DFT results

When S_Te (site 3 of 3) in CdPb5Se3Te3 [P3m1] (on 1 of 12 sublattice sites) is calculated with HSE06 (remark: doubtful: it includes the strain energy of another functional's geometry), the substitutional energy is -0.05 eV.
We ran r2SCAN on Al_Sc^0 (site 4 of 4) in AlSc4Y3N8 [P2] (32-atom cell, μi = μi(pure element)) and found that its formation energy is 2.24 eV.
When a 2D slab of In2Te5(II) (2-layer) is calculated with HSE12, the valence band maximum below the vacuum level is 5.60 eV.
When the (001) surface of CsAgCl2 [P4/nmm] (9.7 Å film) is calculated with HSEsol, the calculated E_gap is 3.65 eV. In the lab, CsAgCl2 (Cmcm) shows an optical gap of 4.38 eV (powder, indirect, microcrystals grown with NaCl additive (Na/Ag = 0.5), Tauc plot).
When σ-Ni2P2O7(010) surface (film thickness 4.9 Å) is calculated with r2SCAN (remark: not the ground state), the magnetization M is 0.36 μB/atom.
When Cu2ThBa2Se5(010) surface [C2/m] (film thickness 6.3 Å) is calculated with HSE06, the surface energy σ is 0.75 J/m^2.
We ran PBEsol on AlInCu2Se4 [I-42m] and found that its a is 5.671 Å, its cell length c is 11.29 Å, its mass per unit volume is 5.350 g/cc, its average nearest-neighbor distance is 2.425 Å and its minimum atomic pair distance r_min is 2.395 Å.
When the (11-20) surface of TiSi2C3 [P3m1] (7.8 Å film) is calculated with r2SCAN, the surface energy σ is 2.38 J/m^2.
When RuCaAsF(100) surface [P4/nmm] (film thickness 12.1 Å) is calculated with r2SCAN, the WF is 3.82 eV.
When AuAgK2Te2 [P-6m2] is calculated with MACE-MPA-0 (machine-learned potential), the formation energy per atom is -0.69 eV/atom.
We ran HSE06 on a neutral Al vacancy (site 3 of 3) in IrRh4Al5 [P4/mmm] (40-atom cell, from the pure elements) (remark: doubtful: it includes the strain energy of another functional's geometry) and found that its formation energy is 2.54 eV.
When Ni2RhBa2(11-20) surface [R-3m] (film thickness 4.2 Å) is calculated with r2SCAN, the surface energy σ is 0.82 J/m^2.
When AgRbCsP [Ama2] is calculated with PBEsol, the effective mass of electrons is 0.49 mₑ.
When InRhRuHf [F-43m] is calculated with SCAN, the DOS near EF (about ±0.4 eV) is 0.184 states/eV per atom.
We ran r2SCAN on Zr4C2AsSe [P-6m2] and found that its DOS near EF (about ±0.4 eV) is 0.368 states/eV per atom.
We ran r2SCAN on Al2MoTi3 [Cmmm] and found that its DOS near EF (about ±0.4 eV) is 0.567 states/eV per atom.